Calculated properties

layered hexagonal Al$_{0.67}$Sc$_{0.33}$N alloyed with B (16.7% of the cation sublattice), flat layers imposed, clamped to the wurtzite phase's (0001) plane at 0% biaxial strain, one quasi-random Al24Sc16B8N48 cell by r²SCAN+rVV10 (remark: not checked against measurements) → total energy difference with respect to the wurtzite-phase film 206.8 meV per formula unit
baddeleyite (O$_{2}$Zr), Zr interstitial (Zr$_{i}$), charge +1, spin 1/2, about C1 symmetry, nucleus: Zr with 7 O at 2.06 to 2.33 Å and 1 Zr at 2.57 Å, 2.57 Å from the atom with the most spin by DD-PBE0 on HSE06 geometries → integrated spin magnetization in the atom's Voronoi volume 0.055 electrons
defect complex of W_In and H near the interface of amorphous HfO$_{2}$ on amorphous In$_{3}$GaZn$_{2}$O$_{8}$, 3.0 Å into the amorphous In3GaZn2O8 from interface 1 by HSE06 hybrid DFT (remark: one site in one model; the passivant doesn't stay bonded at the defect; not checked against measurements) → passivation reaction energy referenced to H$_{2}$ molecules, with the Fermi level at mid-gap of amorphous In$_{3}$GaZn$_{2}$O$_{8}$ (negative = exothermic) -1.43 eV
amorphous InGaZnO4, In atom (bonded to 6 O at 2.08 to 2.38 Å), defect-free, quenched sample 2 by r²SCAN with semicore states (remark: such values missed their lab check, which had only other elements; a learned potential made the glass) → ¹¹⁵In nuclear quadrupole coupling constant (C_Q) 205 MHz
zinc blende Al$_{0.75}$Sc$_{0.25}$N doped with 25% Ga on the cation sites, stress-free, one quasi-random Al24Sc12Ga12N48 cell by r2SCAN meta-GGA → unit-cell parameter a 4.528 Å
the gas-phase dissociative electron attachment e⁻ + ZnH(NMe2) → ZnH⁻ + NMe2 by CCSD(T)//ωB97X-D3(BJ) (remark: not checked against measurements) → thermochemical threshold E$_{th}$(0 K) 2.36 eV
gaseous Ir(acac)2⁺, cation of: bis(acetylacetonato)iridium by ωB97M-V//ωB97X-D3(BJ) → ground-state spin multiplicity (2S + 1) 3
Ti substituting for Si at the coincidence interface of C54 TiSi2(001) with Si-terminated 3C-SiC(111), one antisite atom per 0.59 nm², matched at 3:7 surface cells, rotated by 10.7°, SiC strained by 1.6% and 1%, with a the shortest axis and c the longest by DFT (PBEsol) (remark: not checked against measurements; an idealized interface, with no sites tried inside the SiC) → minimum segregation energy over all sites, relative to a substitutional site in bulk TiSi$_{2}$ (negative if bound) -2.06 eV
AsGa (F$\bar{4}$3m), under a constant hydrostatic pressure of 4 GPa, in tension along [111], other stresses relaxed, stress and strain counted from the hydrostatic state by r2SCAN meta-GGA → lateral strain in the [1$\bar{1}$0] direction at 1% elongation -0.2 %, lateral strain in the [1$\bar{1}$0] direction at 2.5% elongation -0.5 %, lateral strain in the [1$\bar{1}$0] direction at 5% elongation -0.9 %, lateral strain in the [1$\bar{1}$0] direction at 7.5% elongation -1.3 %, lateral strain in the [1$\bar{1}$0] direction at 10% elongation -1.6 %, lateral strain in the [1$\bar{1}$0] direction at 12.5% elongation -1.8 %
MoCl$_{5}$ + SiH$_{2}$I$_{2}$ → MoCl$_{4}$I + SiH$_{2}$ClI ligand-exchange transition state in the gas phase, doublet path by ωB97X-D3(BJ) → length of the forming Si–Cl bond 2.29 Å, Mayer bond order of the incipient Si···Cl bond 0.71
the reaction CHNH* → HCN* + H* on Cu(111) by harmonic transition-state theory on RPBE//rev-vdW-DF2 → log10 k$_{fwd}$ (s⁻¹) at 200 °C 2.4, log10 k$_{fwd}$ (s⁻¹) at 300 °C 4.4, log10 k$_{fwd}$ (s⁻¹) at 400 °C 5.9, log10 of the reverse rate constant in s⁻¹ at 300 °C, per site at unit coverages 3.0
quartz (O$_{2}$Si) (P3$_{2}$21), F-H pair (F$_{i}$–H$_{i}$), charge +1, spin 1/2, about C1 symmetry, nucleus: O with 2 Si at 1.69 to 1.81 Å, with the most spin by HSE06 hybrid DFT (remark: HSE06, which gave the structure, may spread the hole too far) → a$_{iso}$(¹⁷O) -51.7 MHz, ¹⁷O dipolar hyperfine coupling T (A∥ = a$_{iso}$ + 2T) -126 MHz, eQV_zz/h at the ¹⁷O nucleus -12.3 MHz, η$_{Q}$ 0.68, integrated spin magnetization in the atom's Voronoi volume 0.786 electrons, integrated s spin density inside the atomic PAW sphere 0.012 electrons
TaF$_{5}$ on H-covered Ru(0001) (θ_H = 1 ML, fcc hollows), coverage 0.99 per nm², intact by vdW-DF2 (remark: not checked against measurements; counts from the monomer, though the vapour can be largely dimers) → adsorption energy, defined as E(adsorbate/surface) − E(surface) − E(free adsorbate) -0.29 eV
the gas-phase dissociative ionization e⁻ + NH2Br → NH2 + Br⁺ + 2 e⁻ by B2GP-PLYP-D3(BJ)//ωB97X-D3(BJ) (remark: not checked against measurements) → thermochemical threshold E$_{th}$(0 K) 13.70 eV
t-Hf$_{0.5}$Zr$_{0.5}$O$_{2}$ (space group P42/nmc) with 3.12% Si on cation sites and 1.56% uncompensated V_O per O site, stress-free, one quasi-random Zr16Hf15SiO63 cell by DFT (PBEsol) (remark: not checked against measurements) → direction-averaged optical permittivity 5.55
substitutional defect Co_Mo in an unsupported 2H-MoTe$_{2}$ sheet one monolayer thick by dielectric-dependent range-separated hybrid r²SCAN (remark: such values missed their lab check) → (0/1−) charge transition level above the VBM 1.23 eV, (0/1−) charge transition level below the CBM 0.67 eV, vacuum-referenced (0/-1) charge transition level -4.17 eV
gaseous Al(iPr)Cl, name: chloro(isopropyl)aluminium by ωB97M-V//ωB97X-D3(BJ) → Al 3p contribution to the hole orbital after ionisation without geometry relaxation 32 %, Al 3s contribution to the hole orbital after ionisation without geometry relaxation 30 %, C 2p contribution to the hole orbital after ionisation without geometry relaxation 18 %, Cl 3p contribution to the hole orbital after ionisation without geometry relaxation 8 %, proportion of the orbital vacated on vertical ionisation lying outside the occupied shells of the free atoms 6 %, √⟨r²⟩ of the orbital emptied upon vertical ionization 2.0 Å
clean C54-TiSi$_{2}$(001), tricarbonyl(trimethylenemethane)ruthenium adsorbed, 1.57 nm² cell by rev-vdW-DF2//r²SCAN+rVV10 (remark: not checked against measurements; the slab has a lower form) → adsorption energy of the intact molecule, negative when bound -2.72 eV
I-transfer step from adsorbed MoOI$_{3}$ to the Mo(321) surface, MoOI$_{3}$* → MoOI$_{2}$* + I* by harmonic transition-state theory on r²SCAN+rVV10//rev-vdW-DF2 (remark: the same calculation in rev-vdW-DF2 missed its lab check on barriers; a bond is so stretched that an adsorbate may be little more than its pieces; the barrier may be too low, as DFT didn't follow the whole path) → log10 of the reverse rate constant in s⁻¹ at 300 °C, per site at unit coverages 2.8
lanthanum in place of an tantalum atom in amorphous Ta$_{2}$N, mean over sites by PBEsol on r²SCAN geometries (remark: not checked against measurements; a learned potential made the glass) → substitutional formation energy referenced to bulk La and bulk Ta 1.55 eV
diffusion of the Ru self-interstitial in bulk RuAl by DFT (PBEsol) (remark: the same calculation in r2SCAN missed its lab check) → E$_{m}$ 0.07 eV
Ti(CH3CH(CH3)OH)(CH3CH(CH3)O)2(NH2) adsorbed on N/Ti-terminated TiN(100) by rev-vdW-DF2 → longest C–O bond in the adsorbed species 1.48 Å, d_Ti–N of the adsorbed species 2.04 Å
SiH2Cl adsorbed on Si-terminated tetragonal MoSi2(112) precovered with 14.5 F per nm², 1.24 nm² cell by RPBE//rev-vdW-DF2 (remark: the same calculation in rev-vdW-DF2 missed its lab check on clean surfaces; the surface itself rearranges; the layer rearranges into a higher form than its reference, and a lower one may exist; an adsorbed state may be short-lived; the layer has a lower arrangement that the search missed; may include a further rebuilding of the surface) → adsorption energy difference from the bare surface (positive if weaker) 1.43 eV
bare (111)-oriented rhodium surface, surface Rh atom (bonded to 9 Rh, and to Cl and Si of the adsorbate; 0.1 Å above the adsorbate-free surface's top heavy atom; one of 2 alike) beside reacted Si2Cl6 (split into 2 × Cl2Si (on Rh) and 2 × Cl (on Rh)), coverage 1.01 per nm² by r²SCAN on r²SCAN+rVV10 geometries (remark: other products may be lower) → ground-state q$_{Bader}$(Rh) 0.07 e, Bader charge on core-ionised Rh, counting the hole's positive charge -0.06 e
the gas-phase reaction BCl2(NHMe) → BCl2 + NHMe by CCSD(T)//PBE0-D3(BJ) (remark: not checked against measurements) → bond dissociation enthalpy at 298 K 544.3 kJ mol⁻¹
Si$_{2}$W (I4/mmm), Mg-for-W substitution (Mg$_{W}$), rich limits set by the pure elements or spontaneous vacancies, ignoring other compounds by r2SCAN meta-GGA (remark: not checked against measurements; may not be converged with the cell's size) → E$_{sol}$(Mg), W-rich, μ_Mg = E$_{bulk}$(Mg) 3.13 eV, E$_{sol}$(Mg), Si-rich, μ_Mg = E$_{bulk}$(Mg) 2.20 eV
Si, Pt-O pair (Pt$_{Si}$–O$_{i}$), charge 0, Cs symmetry, local vibrational mode: the highest of 2, an asymmetric Si-O-Si stretch by HSE06 at r²SCAN's lattice → harmonic frequency calculated in the 64-atom host supercell with one k-point 1102 1/cm
amorphous In-Ga-Zn-O (In:Ga:Zn = 5:1:6), O atom (neighbours Zn at 2.05 Å (which has 5 O), In at 2.12 Å (5 O), In at 2.17 Å (5 O), Zn at 2.19 Å (4 O); 2.44 Å from the defect) at an O vacancy holding two H (charge 0; as two H on metals; the missing O was bonded to 1 In and 3 Zn; nearest metals Zn at 1.9 Å, Zn at 1.9 Å, In at 2.1 Å, Zn at 2.2 Å and In at 3.6 Å) by HSE06 on r²SCAN geometries (remark: such values missed their lab check; a learned potential made the glass) → ¹⁷O quadrupole coupling constant (C_Q) -3.27 MHz, asymmetry parameter η of the electric field gradient tensor 0.74
cubic Y2O3 (Ia-3), C migration by the vacancy mechanism, path: the lowest for long-range travel, on O's site, paired with a vacancy of O, charge 0 by r2SCAN meta-GGA (remark: a rival form or path lies close; not checked against measurements) → lowest principal value of the elastic dipole difference, saddle point minus orientation-averaged ground state (positive = expansive) 2.2 eV, middle principal value of the elastic dipole difference between the transition state and the orientational average of the ground state, positive for expansion 9.3 eV, highest principal value of the activation elastic dipole tensor (saddle point minus orientation-averaged ground state, positive for expansion) 14.7 eV
AlMg$_{3}$Pt$_{2}$ (Fd$\bar{3}$m), r2SCAN structure by r²SCAN + Boltzmann transport with a constant mean free path (remark: not checked against measurements) → orbital contribution to the transverse MR ratio (3-axis avg., B·λ = 100 T·nm) 5.0 %, orbital contribution to the transverse MR ratio (3-axis avg., B·λ = 1000 T·nm) 82 %, orbital Δρ/ρ (B ∥ I, three-axis average, Bℓ = 100 T nm) 2.0 %, orbital Δρ/ρ (B ∥ I, three-axis average, Bℓ = 1000 T nm) 22 %
C (P6$_{3}$/mmc), brittle cleavage parallel to the (0001) crystallographic plane, graphitic structure, cut between atomic planes 3.33 Å apart by r²SCAN+rVV10 → traction at a rigid opening displacement of 1.05 Å 1.78 GPa, traction at a rigid opening displacement of 1.4 Å 1.34 GPa, traction at a rigid opening displacement of 1.9 Å 0.72 GPa, traction at a rigid opening displacement of 2.6 Å 0.45 GPa, traction at a rigid opening displacement of 3.6 Å 0.21 GPa
gas-phase reaction MoO(NMe2)4 → MoO(NMe2)3 + NMe2 by a collision-limit estimate on ωB97M(2)//PBE0-D3(BJ) (remark: not checked against measurements) → upper-limit estimate of log10(k$_{∞}$ / s⁻¹) at T = 200 °C 2.3, upper-limit estimate of log10(k$_{∞}$ / s⁻¹) at T = 300 °C 5.4, upper-limit estimate of log10(k$_{∞}$ / s⁻¹) at T = 400 °C 7.5